DFT results

According to PBEsol, Cs₄IBr₃ in Pm3̄m has a density ρ of 3.780 g/cm3, a mean NN distance of 3.667 Å, a lattice constant a of 7.334 Å, a mean bond length at the I site for 6-fold coordination of 3.667 Å and a mean bond length at the Br site for 6-fold coordination of 3.667 Å.
At the PBE level, the (010) surface of Sr₃P₄ in Fdd2 (film thickness 8.6 Å) shows a calculated direct band gap of 1.050 eV.
At the r²SCAN+D3(BJ) level, BiSbTe₃ in C2/m shows an E_form of -0.2 eV/atom.
According to RPBE, In2Ga2TeSe3 in Fmm2 (remark: doubtful: it includes the strain energy of another functional's geometry) has a mixing enthalpy with respect to I4/mcm InGaSe₂ and I4/mcm InGaTe₂ of 7.067 meV per atom.
According to PBE+D3(BJ), a sheet of skippenite (Bi2Se2Te) in R-3m (1 layer) has an E_vac − E_VBM of 5.9 eV.
According to PBE, the (110) surface of B2 FeCo (film thickness 7.9 Å) (remark: doubtful: it includes the strain energy of another functional's geometry) has a γ_surf of 2.6 J/m2.
According to r2SCAN, the (10-10) surface of C14 YOs2 in P63/mmc (13.6 Å film) has a work function φ of 3.1 eV.
At the PBEsol level, the (110) surface of L10 FeNi in P4/mmm (film thickness 14.0 Å) shows a mean NN distance of 2.448 Å, a slab thickness d between the centres of the outermost atoms of 12.19 Å and a minimum interatomic distance of 2.422 Å.
At the SevenNet-0 (machine-learned potential) level, the (11-20) surface of SiGe in P3m1 (4.0 Å film, hydrogen-capped) shows a surface energy referenced to the bulk and molecular H₂ of 0.075 J/m2.
According to PBEsol, the (100) surface of TaScB₂ in Pmn2₁ (film thickness 9.4 Å) has a γ_surf of 2.9 J/m2.
At the r2SCAN level, substitutional Al on the Si site (Al_Si) in GeSi₂O₆ in C2 (x_Al = 12.5%) shows a net spin magnetic moment per cell of 1 μ_B and a largest local spin magnetic moment μ_spin of 0.192 μ_B.
According to revTPSS, a neutral P self-interstitial (Pᵢ) in Nb₅TaAsP₅ in Cm (36-atom cell, chemical potentials of the pure elements) (remark: doubtful: it includes the strain energy of another functional's geometry) has an E_form of 2.8 eV.